Calculated properties

Task: estimate the OFR2 result for a neutral missing Au atom in Ni₂AuInSb in P3m1, trigonal (45 atoms per supercell, pure elements as reference) (remark: doubtful: it includes the strain energy of another functional's geometry).
Answer: energy of formation 0.79 eV

Q: What does r2SCAN give for a neutral missing K atom (site 2 of 2) in K₂NaTlI₄ in P2/m, monoclinic (32 atoms per supercell, pure elements as reference)?
A: The energy of formation is 4.09 eV.

Q: What does PBEsol give for a neutral missing Cu atom (site 1 of 2) in Pt₇Cu₄ in P1̄, triclinic (Cu-rich limit, 33-atom supercell)?
A: The energy of formation is 1.37 eV.

Q: What does MACE-MPA-0 (machine-learned potential) give for a neutral missing O atom in copper aluminate spinel (28 atoms per supercell, pure elements as reference)?
A: The energy of formation is 3.61 eV.

Q: What does TM give for a neutral missing In atom in InGaNAs in Pmm2, orthorhombic (32 atoms per supercell, pure elements as reference) (remark: doubtful: it includes the strain energy of another functional's geometry)?
A: The energy of formation is 0.64 eV.

Q: What does PET-OMat-S (machine-learned potential) give for neutral Ga on the Ca site in CaPt₂Ga₂ in P4/nmm, tetragonal (30 atoms per supercell, pure elements as reference)?
A: The energy of formation is 2.54 eV.

Q: What does r²SCAN+D3(BJ) give for neutral Ga on the P site in ordered GaP₀.₂₅As₀.₂₅Sb₀.₅ in Pmm2, orthorhombic (32 atoms per supercell, pure elements as reference)?
A: The energy of formation is 1.63 eV.

Q: What does LDA give for a neutral missing Ge atom (next to 2 S and 4 Se) in ordered Sn₀.₄Ge₀.₆S₀.₄Se₀.₆ in Cm, monoclinic (30 atoms per supercell, pure elements as reference) (remark: doubtful: it includes the strain energy of another functional's geometry)?
A: The energy of formation is 0.54 eV.

Task: estimate the PBEsol result for a neutral Y interstitial in Y₃Au₂Ga in P4/mmm, tetragonal (24 atoms per supercell, pure elements as reference).
Answer: energy of formation 3.86 eV

Task: estimate the vdW-DF-cx result for a neutral missing Ba atom in Ba₂AuInO₄ in P4/mmm, tetragonal (32 atoms per supercell, pure elements as reference) (remark: doubtful: it includes the strain energy of another functional's geometry).
Answer: energy of formation 7.79 eV

Q: What does HSE06 give for neutral Se on the Ag site (site 1 of 2) in Ag₂CuAlSe₄ in I4̄, tetragonal (32 atoms per supercell, pure elements as reference) (remark: doubtful: it includes the strain energy of another functional's geometry)?
A: The energy of formation is 0.66 eV.

Task: estimate the r²SCAN+SOC result for a neutral missing S atom in La₂Nb₂O₅S₂ in I4/mmm, tetragonal (33 atoms per supercell, pure elements as reference) (remark: doubtful: it includes the strain energy of another functional's geometry).
Answer: energy of formation 4.26 eV

Task: estimate the r2SCAN result for a neutral Mo-on-Ga antisite in MoNi9Ga2 in P4/mmm (48-atom cell, from the pure elements).
Answer: energy of formation 1.54 eV

Q: What does r2SCAN give for a neutral C interstitial defect in MnCo₇ in Fm3̄m, cubic (Co-rich limit, 32-atom supercell)?
A: The energy of formation is 1.12 eV.

Q: What does PBEsol give for a neutral missing Rh atom (4-fold site) in CaRh₂Ge₂ in P4/nmm, tetragonal (30 atoms per supercell, pure elements as reference)?
A: The energy of formation is 1.83 eV.

Q: What does rVV10 give for a neutral missing As atom (3-fold site) in As₃Se₂ in R3̄m, rhombohedral (As-rich limit, 35-atom supercell)?
A: The energy of formation is 0.49 eV.

Q: What does MACE-MPA-0 (machine-learned potential) give for neutral Al on the Sb site (site 7 of 8) in ordered In₀.₃₇₅Ga₀.₅Al₀.₁₂₅Sb in Cm, monoclinic (48 atoms per supercell, pure elements as reference)?
A: The energy of formation is 1.23 eV.

Task: estimate the HSE06 result for neutral Ni on the Al site in RuNiGaAl in Pmmm, orthorhombic (32 atoms per supercell, pure elements as reference) (remark: doubtful: it includes the strain energy of another functional's geometry).
Answer: energy of formation 1.93 eV

Task: estimate the PET-OMat-S (machine-learned potential) result for a neutral missing Rh atom (12-fold site) in SrRh₆SiAs₃ in P6̄m2, hexagonal (33 atoms per supercell, pure elements as reference).
Answer: energy of formation 1.40 eV

Q: What does BEEF-vdW give for a neutral missing O atom (1-fold site) in lead titanate in P2₁/m, monoclinic (30 atoms per supercell, pure elements as reference) (remark: doubtful: it includes the strain energy of another functional's geometry)?
A: The energy of formation is 4.79 eV.

Q: What does r²SCAN+SOC give for a neutral Hf vacancy (17-fold site) in Hf3Cu6Ga5 in C2/m (28-atom cell, from the pure elements) (remark: doubtful: it includes the strain energy of another functional's geometry)?
A: The energy of formation is 3.02 eV.

Task: estimate the TM result for neutral Ca on the Pt site (site 1 of 3) in Ca₂Pt₄Al₃Si in P4̄m2, tetragonal (30 atoms per supercell, pure elements as reference) (remark: doubtful: it includes the strain energy of another functional's geometry).
Answer: energy of formation 2.87 eV

Q: What does PBEsol give for a neutral Ga interstitial in In₅GaP₃As₃ in Pm, monoclinic (24 atoms per supercell, pure elements as reference)?
A: The energy of formation is 1.97 eV.

Q: What does HSE06 give for a neutral missing Mo atom (next to 8 Mo) in Mo₈Ru in I4/mmm, tetragonal (Ru-rich limit, 27-atom supercell) (remark: doubtful: it includes the strain energy of another functional's geometry)?
A: The energy of formation is 3.08 eV.